Simulation summary

CuPt$_3$O$_6$ [Cmmm, no. 65]
functional: DFT-r2SCAN
density ρ: 11.06 g/cm3
energy above the convex hull of competing phases: -9 meV per atom
cohesive energy: 4.45 eV per atom
Fermi-level density of states: 0.16 per eV per atom